First-principles data

| formula | system | theory | remark | peak position of the electron-impact ionization cross section [eV] |
|---|---|---|---|---|
| gaseous OMCTS | name: octamethylcyclotetrasiloxane | binary-encounter-Bethe (BEB) theory on G0W0 levels//ωB97X-D3(BJ) | not checked against measurements | 74 |